r²SCAN run on CsRbO (space group R-3m) finished: formation energy per atom = -1.1 eV per atom
r2SCAN+rVV10 run on InGaIrS5 (space group Cm), nonmagnetic calculation finished: formation energy per atom = -0.6 eV per atom
r2SCAN+rVV10 run on CuCo2Se3 (space group Pnma) finished: V/N = 20 Å3/atom
HSE run on ordered In0.125Ga0.875As (space group F-43m) finished: calculated electronic band gap = 1.0 eV
HSE run on MgScNH2 (space group P3m1) finished: calculated direct gap Eg^dir = 3.59 eV
r²SCAN run on BaZnSb2 (space group I4/mmm) finished: volumetric mass density = 6.11 g/cm³, atomization energy per atom = 2.89 eV per atom, DOS at the Fermi level = 0.129 per eV per atom [lab value: density 6.12 g/cm³ (SrZnBi2 type, single crystal, X-ray density, X-ray diffraction)]
r²SCAN run on LiNbO3-type ZnSnO3 (space group R3c), (11-26) surface (remark: may be polar) finished: surface formation energy = 1.6 J/m^2
r²SCAN run on Ag2Mg2SiO5 (space group P21/m) finished: V/N = 14 Å3/atom
r2SCAN+U run on Sr3Cu2Tc3O10 (space group P-1) finished: formation energy per atom = -2.1 eV per atom
r²SCAN run on ScIrH6 (space group R-3m) (remark: the crystal is unstable) finished: average E_des (full H2 desorption) = 0.07 eV per molecule
r2SCAN+U run on CuO (space group R-3c) finished: maximum local magnetic moment = 0.62 Bohr magnetons, net magnetization = 0.00 T, FM stabilisation energy against the most favourable competing order = -58 meV per magnetic atom [lab value: CuO (monoclinic, C2/c): ordered moment 0.6 μB (for Cu)]
r2SCAN+rVV10 run on GaSn2Sb (space group Pmn21) finished: magnetization M = 0.0 Bohr magnetons per atom